DFT results

r²SCAN+rVV10//rev-vdW-DF2 run on loss of one H atom from adsorbed CH3CH2OH to the Ru(0001) surface, leaving CH3CHOH* and H*, at a CH2CHCHCH2 precoverage of 2.0 per nm², cell cross-section 1.02 nm^2 (remark: the same calculation in rev-vdW-DF2 missed its lab check on clean surfaces' barriers; it binds differently on the clean surface) finished: ETS(covered) − ETS(clean), both relative to the gas phase = 0.35 eV
r²SCAN+rVV10//rev-vdW-DF2 run on the reaction Rh(acac)3* → Rh(acac)2* + acac* on Rh(111) precovered with 5.7 CO per nm², 1.57 nm² cell, acac: acetylacetonate (remark: the same calculation in rev-vdW-DF2 missed its lab check on clean surfaces' barriers; the saddle has no imaginary mode on a rigid slab; DFT didn't follow the whole path; the slab's lower magnetic state isn't used; the clean surface's value is doubtful) finished: ETS(covered) − ETS(clean), both relative to the gas phase = 0.35 eV
optB88-vdW//rev-vdW-DF2 run on the reaction HI* → H* + I* on Mo(110) precovered with 2.3 acac per nm², 1.75 nm² cell, acac: acetylacetonate (remark: the same calculation in rev-vdW-DF2 missed its lab check on clean surfaces' barriers; the layer has a lower arrangement that the search missed; the clean surface was searched harder than the layer; the saddle is mainly another motion than the bond's breaking; the clean surface's cell may differ in width; the clean surface's value is doubtful) finished: ETS(covered) − ETS(clean), both relative to the gas phase = 0.94 eV